RPBE on r2SCAN geometries predicts that the recoil ejection of SiF3 from the surface of H-covered Si(111) (one H on each first-layer Si) after incorporating 5.2 HF units per nm² of surface (kick along the outward normal to the group SiF3 as a whole, which has 1 Si-Si bond to the surface and whose Si lies 1.13 Å below the highest atom, 1.15 nm² cell at 0 K) (remark: the same calculation in r2SCAN missed its lab check on differences between elements' cohesive energies) has an energy cost of removing a neutral SiF3 group with both fragment and surface held rigid of 3.00 eV. r2SCAN meta-GGA predicts that Al at the Σ11 (332)[1-10] symmetric tilt grain boundary in fcc Cu (substituting for Cu 1.4 Å from the boundary plane, one solute atom per 1.20 nm²) (remark: this method missed its lab check) has a dopant or impurity segregation energy, bulk Cu substitutional site as zero (negative if trapped) of -0.03 eV. r2SCAN meta-GGA predicts that N on O's site in amorphous In-Ga-Zn oxide (In:Ga:Zn = 1:1:2) (charge +1, as N bonded to an O, with O bonded to Zn at 1.98 Å, Zn at 2.05 Å, and N bonded to Zn at 1.98 Å, Zn at 2.04 Å, In at 2.14 Å) (remark: a learned potential made the glass) has an interatomic distance of the O–N bond of 1.525 Å, an ω_max of the defect (harmonic, host fixed) of 743 1/cm, a q_Bader of that O of -0.88 e and a q_Bader of that N of -0.86 e. GGA-PBEsol predicts that Fe diffusing interstitially in HfO2 (hafnium oxide) in Pca2_1 (path: the lowest for long-range travel along one line, charge +3) (remark: a change of spin could lower the barrier; a rival form or path lies close; the supercell may bias an open shell's anisotropy; not checked against measurements) has a ∂Em/∂ε_biax in the (001) plane, tensile strain positive of 73 meV/% and a slope of the hopping barrier versus tensile strain for uniaxial loading along [100] of 57 meV/%. rev-vdW-DF2//r2SCAN+rVV10 gives the etch reaction MgCl2(s) + 2 CH3OH(g) → Mg(OCH3)2(g) + 2 HCl(g) of bulk MgCl2 crystal in R-3m (remark: only r2SCAN+rVV10 has a lab check's verdict) an overall reaction energy, normalized per atom removed of 4.04 eV. r2SCAN meta-GGA gives C impurity at the Σ5 (210)[001] symmetric tilt grain boundary in face-centered cubic Rh (one solute atom per 0.81 nm²) (remark: only its sign was checked against measurements; the host has moments that may be an artifact) a Rice-Wang ΔW_sep per solute, most favorable free-surface site on either side of the fracture (< 0 embrittling) of -0.27 eV and a work of separation with solute minus that without, per area (solute at the most stable site of either fracture surface) of -0.05 J m-2. r2SCAN+rVV10//rev-vdW-DF2 predicts that the reaction cyclo[C(C(CH2)(CH3))CHCHC(CH2)CHCH]* + O* → cyclo[C(C(CH)(CH3))CHCHC(CH2)CHCH]* + OH* on Ru(0001) (remark: not checked against measurements) has an energy of reaction with all species adsorbed separately of 0.56 eV. optB88-vdW//r2SCAN+rVV10 predicts that the reaction Ru(EtCp)2 → C14H17Ru* + H* (by C-H scission; Ru(EtCp)2 = bis(ethylcyclopentadienyl)ruthenium) at a full inhibitor layer of butanethiol (bound by BuSH → C4H9* + S* + ½ H2; 2.7 per nm²) on bare W(110) slab (1.48 nm² cell) (remark: not checked against measurements; an unconfirmed saddle; the inhibitors move aside, over an unknown barrier) has an ETS − E(separated reactants) of 0.45 eV, a reaction barrier from the adsorbed state of 1.57 eV and a ΔETS, inhibited minus uninhibited surface, each at its best site of 3.57 eV. PBEsol ΔSCF on HSE06 geometries predicts that a Si atom (bonded to 4 N at 1.72 to 1.88 Å; 2.3 Å from the defect's centre; 3.6 Å into the amorphous Si3N4 from the interface) at interstitial H (charge +1; 1.5 Å into the amorphous Si3N4 from the interface) in a stack of Si3N4 on Si(001) (remark: atoms' shifts narrowly missed their lab check; one small model of the interface; the frozen core made Si's shifts 12% too large in test molecules) has a Si 2p binding energy shift with respect to the same atom without the defect of 0.93 eV, a contribution of initial-state effects to the silicon 2p XPS shift compared with the same atom without the defect of 0.99 eV and a final-state contribution to the Si 2p core-level shift relative to the same atom without the defect of -0.06 eV. ωB97M-V/SMD//B3LYP-D4 predicts that the aqueous cleavage of the Si-H bond of SiH(SiH3)2-H (a cluster model of silicon) by F⁻ (1 further explicit water, etchant at 1 mol/L, associative path) (remark: this method missed its lab check; with so few waters the separated reactants lie too high, so the etchant seems too reactive) has an electronic energy of the pre-reaction complex with respect to the separated reactants of -24.6 kJ/mol, an Eel(TS1, Si-F formation) − Eel(separated reactants) of -17.5 kJ/mol, an electronic energy ΔE of the addition intermediate referenced to the free reactants of -28.9 kJ/mol, a relative electronic energy of TS2 (Si–H scission with H transfer, separated reactants = 0) of 58.2 kJ/mol and a product complex (PC) electronic energy relative to infinitely separated reactants of -67.1 kJ/mol. r2SCAN meta-GGA gives a Zn atom (neighbours O at 1.90, 1.98, 1.99 and 2.09 Å; nearest metal Zn at 2.66 Å; 2.4 Å from the defect) at interstitial H (charge 0; as H on metal; nearest metals Zn at 1.7 Å, Zn at 1.8 Å, Zn at 2.4 Å, Zn at 2.7 Å and Zn at 3.4 Å) in gallium zinc oxide (amorphous, 1 Ga per 5 Zn) (remark: a learned potential made the glass; the structure isn't a minimum in HSE06; the isotropic part lacks core polarization; this form is never the stable one in HSE06) an isotropic part of the ⁶⁷Zn hyperfine interaction of -13.7 MHz, a ⁶⁷Zn hyperfine tensor eigenvalue closest to zero of -13.3 MHz, a principal ⁶⁷Zn hyperfine coupling constant of intermediate magnitude of -13.8 MHz and a largest-magnitude ⁶⁷Zn A-tensor principal component of -14.0 MHz. rev-vdW-DF2//r2SCAN+rVV10 gives the ligand transfer F* + SiHCl(CH3)2 → Cl* + SiHF(CH3)2, which hands Cl to a top Sn atom (originally bonded to 6 F) on SnF4(001) (1.65 nm² cell) (remark: not checked against measurements) an E_ads before reaction (negative = bound) of -0.62 eV, an overall reaction energy, separated reactants to separated products of -0.69 eV, a reaction energy with products still adsorbed, relative to the separated reactants of -1.10 eV and an energy change on desorption of the gaseous product of 0.40 eV. RPBE on r2SCAN geometries predicts that Vac_Mo migration in MoN (molybdenum mononitride) in Pnma (self-diffusion, axes b < c < a) (remark: not checked against measurements; the perfect host can distort, which makes this less sure; a lower path may be missing; activation energies built on it missed their lab check) has a migration barrier in all three dimensions of 2.67 eV. r2SCAN meta-GGA gives densified a-SiO2 with one extra Li atom (charge 0, mean over cells' lowest sites) (remark: the glass is a bond-switching model; charge or spin leaves the guest in some cells) an electrons lost by Li according to Bader charge analysis of 0.91 e and a total spin moment M_tot of 1 μB. optB88-vdW//r2SCAN+rVV10 predicts that bis(diethylamino)silane adsorbed on a full inhibitor layer of (dimethylamino)trimethylsilane (bound by SiMe3(NMe2) + H* → SiC3H9* + C2H7N; 2.8 per nm²), less one molecule per cell, on amorphous SiO2 with 4.1×10¹⁴ OH/cm² (1.45 nm² cell) (remark: not checked against measurements; one patch of a glass that a learned potential made; the slab has a lower form) has a molecular adsorption energy, E(surface + molecule) − E(surface) − E(molecule) of -1.01 eV. optB88-vdW//rev-vdW-DF2 predicts that P(ads) on CoAl(110), Al/Co-terminated (remark: the same calculation in rev-vdW-DF2 missed its lab check) has a formation energy ΔEf with respect to gaseous PH3 and H2 of -1.51 eV. r2SCAN meta-GGA gives an interstitial B atom in Au (gold) in Fm-3m (in the lowest form on its migration path) (remark: the same calculation in PBEsol missed its lab check) an Ω_rel of 10.1 Å^3. harmonic transition-state theory on rev-vdW-DF2 gives the reaction SiClF2* → SiClF* + F* on Ni/Si-terminated NiSi(010) (axes b < a < c) (remark: this method missed its lab check on barriers) a log10(k1/s⁻¹), forward step, T = 200 °C of 8.7, a log10(k1/s⁻¹), forward step, T = 300 °C of 9.4, a log10(k1/s⁻¹), forward step, T = 400 °C of 9.9 and a log10 of the backward rate constant in site⁻¹ s⁻¹ at 300 °C and unit coverages of 5.1. HSE06 on r2SCAN geometries gives an O atom (bonded to 2 In and 2 Zn; 3.36 Å from the defect) at an O vacancy holding two H (charge +2; as one H on metal and a hydroxyl; the missing O was bonded to 2 In, 1 Ga and 1 Zn; nearest metals Ga at 1.9 Å, Zn at 2.1 Å, In at 2.3 Å, In at 2.5 Å and Zn at 3.3 Å) in amorphous InGaZnO4 generated with a cooling rate of 3 K/ps (remark: such values missed their lab check; a learned potential made the glass; the sign means little, as η is near 1) a C_Q(¹⁷O) of 1.79 MHz. LC-ωPBE-D3(BJ)/SMD//B3LYP-D4 with no outer waters gives complex formation in aqueous solution according to [VO2(H2O)4]⁺ + C6H6O2 ⇄ [VO(C6H5O2)(OH)(H2O)2]⁺ + 2 H2O (ligand, in any protonation state: catecholate) (remark: not checked against measurements, and ωB97M-V/SMD's mean absolute error on binding constants is 8.1 log units) a logarithmic equilibrium constant log K at 25 °C of 0.7. r2SCAN+rVV10 predicts that orthorhombic antipolar Hf0.5Zr0.5O2 (space group No. 61, Pbca) containing magnesium on 3.12% of its cation sites and charge-balancing oxygen vacancies on 1.56% of its O sites (clamped to the polar phase's (111) plane at 0% biaxial strain, in its own lowest orientation, one quasi-random Zr16Hf15MgO63 cell) has an average volume per cation of 33.43 Å^3 and a (σxx + σyy)/2 with z along the plane normal, tensile positive of 1.5 GPa. r2SCAN+rVV10 gives 4H-SiC(0001), with one H on each top Si atom, after adsorbing 6.1 HCl per nm² (0.98 nm² cell) (remark: a rebuilt layer, which a real surface needn't reach; from a provisional projection; on the hexagonally stacked one of this polytype's two terraces) a mean ICOHP of the intact Si–C back bonds before modification, for surface Si bonded to 1 Cl of the added atoms of -7.02 eV and a final-state average ICOHP of the unbroken back bonds to C of surface Si atoms having 1 added Cl neighbours of -7.30 eV. r2SCAN meta-GGA gives an ordered alloy with In on 1 of 8 Al sites in AlN in P63mc (wurtzite structure, neutral Al7InN8 cell of symmetry P3m1, in shear on (10-10) along [-12-10], other stresses relaxed) a ΔV/V0 at shear strain γ = 1.4% of 0.0 %, a ΔV/V0 at shear strain γ = 3.5% of 0.0 %, a ΔV/V0 at shear strain γ = 7% of -0.1 %, a ΔV/V0 at shear strain γ = 10.5% of -0.4 %, a ΔV/V0 at shear strain γ = 14% of -0.7 % and a ΔV/V0 at shear strain γ = 17.5% of -1.2 %. HSE06 (partly with r2SCAN force constants) + T-matrix and Boltzmann transport predicts that N at the O position in β-gallium oxide in C2/m (threefold (two tetrahedral Ga neighbors) O site, neutral, 1 unpaired electron, 1e20 defects/cm³) (remark: the same calculation in r2SCAN missed its lab check; leaves out scattering by the defect's spin or reorientation; the longest shear waves are probably too slow) has a mode-averaged phonon-defect scattering rate at ν = 1 THz of 0.021 ns⁻¹.